First-principles data

compound	space group	case	method	E_form [eV]
Tl3SbS3	R3m, No. 160	neutral thallium monovacancy, 28-atom supercell, referenced to the pure elements	GGA-PBEsol	1.41